Simulation summary

harmonic transition-state theory on optB88-vdW//rev-vdW-DF2 run on bond scission of adsorbed CH₃C(CH)CC(CH₂)CH₃ that gives CH₃C(CH)CC(CH)CH₃* and H* on ruthenium (10-11) (remark: the same calculation in rev-vdW-DF2 missed its lab check on barriers) finished: log10 of the forward rate constant in s⁻¹ at 200 °C = 9.7, log10 of the forward rate constant in s⁻¹ at 300 °C = 10.4, log10 of the forward rate constant in s⁻¹ at 400 °C = 10.9, log10 kb (s⁻¹ per site, unit coverages) at 300 °C = 6.2
harmonic transition-state theory on RPBE//rev-vdW-DF2 run on bond scission of adsorbed MoO₂Cl₂ that gives MoOCl₂* and O* on molybdenum (321) (remark: it probably has a faster way to split) finished: log10 of the forward rate constant in s⁻¹ at 200 °C = 10.1, log10 of the forward rate constant in s⁻¹ at 300 °C = 10.6, log10 of the forward rate constant in s⁻¹ at 400 °C = 11.0, log10 kb (s⁻¹ per site, unit coverages) at 300 °C = 7.0, log10 of the reactive uptake coefficient per gas-surface collision at T = 300 °C = 0.0